Crystal, Space group, Method, Energy of formation [eV per atom], measured
monoclinic Ag₂O₄SiZn, Pc, r2SCANh, -1.6, -
trigonal Ni₃Pt₂Sn₄, P3m1, r2SCAN meta-GGA, -0.4, -
triclinic N₄Sr₄Ti, P1̄, r2SCAN meta-GGA, -1.1, -
cubic Mg₇NiO₃₂Sc₁₆, P4̄3m, r2SCAN0, -3.6, -
orthorhombic BaBr2, Pnma, r2SCAN meta-GGA, -2.5, formation enthalpy -758 kJ/mol (PbCl2 type)
Zr3Ni3Sb4, I-43d, r2SCANh, -0.8, -
triclinic Al₇GaGe₈O₂₈, P1, HSE06 hybrid DFT, -2.3, -
triclinic Cu₈GeS₁₂Sn₃, P1, HSE06 hybrid DFT, -0.4, -
YSb3Te6, R3m, r2SCAN+rVV10, -0.5, -
orthorhombic BaGa₃LaO₇, Cmm2, r2SCAN meta-GGA, -2.7, -
BiIrO4, P21/c, r2SCAN meta-GGA, -1.0, -
orthorhombic In₄PdSr, Cmcm, r2SCAN+rVV10, -0.6, -
tetragonal InMn₃₁N₃₂, I4/mmm, r2SCAN meta-GGA, -0.5, -
hexagonal AuPSr, P6₃/mmc, HSE06 hybrid DFT, -1.0, -
Mg4NiO4(OH)2, P-3, r2SCAN+U+rVV10, -2.3, -
monoclinic HfO₄V, C2/m, r2SCAN+U, -3.1, -
sulvanite-type copper tantalum telluride, -, r2SCAN meta-GGA, -0.3, -
cubic Ba₃O₄Sr, Pm3̄m, r2SCAN meta-GGA, -2.8, -
CaPtCd, Pnma, r2SCAN+rVV10, -0.8, -
monoclinic Cu₂SSe₂Sn, Cc, r2SCAN meta-GGA, -0.4, -
PdRh2Te6, C2/m, r2SCAN+rVV10, -0.4, -
orthorhombic ditantalum carbide (Ta₂C), Pbcn, r2SCAN meta-GGA, -0.6, Ta2C (hexagonal): formation enthalpy -202.9 kJ/mol (298 K)
orthorhombic CTeZr₃, Cmcm, r2SCAN meta-GGA, -0.9, -
tetragonal Ba₅OS₄, I4, r2SCAN meta-GGA, -2.4, -